Al1 Li1 Mg2 Se4 (Cm); r²SCAN; volume 24.8 Å³/atom
VMnFeSn (F-43m); PET-OMat-S (machine-learned potential); volume 13.3 Å³/atom
Ir1 W7 (C2/m); r²SCAN+SOC; volume 15.7 Å³/atom
Nb1 Ni1 Sn1 (F-43m), at p = 3 GPa; HSE12s; volume 17.1 Å³/atom